According to r2SCAN+rVV10, orthorhombic silver aluminate in Pna21 has an energy of formation of -2.12 eV/atom.

According to r2SCAN, rammelsbergite (nickel diarsenide) in Pnnm has a net moment of 0.00 μB/atom.

At the PBE level, tetragonal BeCN2 in P41212 shows a volume of 16.2 Å³/atom.

At the r2SCAN+rVV10 level, PtAuSe3 in P2/m shows a calculated band gap of 0.00 eV.

According to r2SCAN+U, LaFeRuO6 in P21/m has a net moment of 0.00 μB/atom.

According to r2SCAN, monoclinic Co3Si4O12 in C2/m has an energy of formation of -2.32 eV/atom.

According to HSE06, rhombohedral Al2SnAs2Se in R3m has a calculated band gap of 0.62 eV.

At the r2SCAN level, monoclinic Lu2Rh3Ge5 in C2/c shows a calculated band gap of 0.00 eV.

At the PBE level, CaSnO2(OH)2 in P21/c shows a net moment of 0.00 μB/atom.

At the r2SCAN+D4 level, PF3 in Pnma shows a density of 2.13 g/cm³ and an energy above competing phases of 39 meV/atom.

At the r2SCAN fit to orders level, cubic Cs2HgPdF6 in Fm-3m (transition: Néel) shows a mean-field Néel temperature by the fit to orders of 123 K, a Curie-Weiss temperature by the fit to orders of -314 K, a magnon bandwidth by the fit to orders of 59 meV and a magnon speed by the fit to orders of 40.0 km/s.

At the HSEsol level, orthorhombic CsLiMg2Bi2 in Pmm2 shows an energy of formation of -0.53 eV/atom.

According to r2SCAN, orthorhombic BaFe2Te2Se in Amm2 has a largest atomic moment of 3.20 μB, a magnetisation of 0.00 T and a lead of parallel spins over the best other order of -163.4 meV per magnetic atom.

At the r2SCAN level, tetragonal SiB2P2 in I-4 shows a bulk modulus of 149 GPa.

According to r2SCAN+U, monoclinic MnCrO5 in C2/c has a largest atomic moment of 2.66 μB, a magnetisation of 0.40 T, a size of the spin polarisation at Fermi level of 100 % and a lead of parallel spins over the best other order of 16.4 meV per magnetic atom.

According to r2SCAN+rVV10, Tl6SCl4 in P4/mnc has a net moment of 0.00 μB/atom.

According to r2SCAN+U, Ba2CoFeO6 in P4mm has a density of 6.49 g/cm³ and a states at Fermi level of 0.255 per eV per atom.

According to r2SCAN, CaZr2CN2 in P-3m1 has a density of 5.49 g/cm³, an energy above competing phases of 25 meV/atom, a cohesive energy of 6.60 eV/atom and a states at Fermi level of 0.06 per eV per atom.

At the r2SCAN level, tetragonal GdBi2 in P4/nmm shows a calculated band gap of 0.00 eV.

According to r2SCAN+U+rVV10, monoclinic MnVF8 in C2/m has a largest atomic moment of 3.16 μB, a magnetisation of 0.00 T and a lead of parallel spins over the best other order of -4 meV per magnetic atom.

According to r2SCAN, tetragonal Zr4MnN2 in I4/mmm has a largest atomic moment of 3.69 μB, a magnetisation of 0.00 T, a size of the spin polarisation at Fermi level of 0.0 % and a lead of parallel spins over the best other order of -14.3 meV per magnetic atom.

At the r2SCAN+rVV10 level, orthorhombic K2PtAs2 in Cmmm shows a volume of 27.1 Å³/atom.

According to r2SCAN+U, tetragonal FeBrCl in I-4 has a net moment of 0.00 μB/atom.

According to r2SCAN, trigonal Na2CaO2 in P-3m1 has an energy of formation of -2.04 eV/atom.